Calculated properties

formula, functional, remark, "d_TS(ad–V), shortest, lowest-barrier hop [Å]", height above the topmost atom of the clean surface at the saddle point of the lowest-barrier hop [Å], Bader partial charge at the lowest-barrier hop's transition state [e], absolute Hirshfeld spin moment of the adatom at the saddle point of the easiest hop [μB]
individual Co atom on the (110) surface of V, DFT (PBEsol), functionals disagree on its spin, 2.14, 1.60, -0.61, 0.00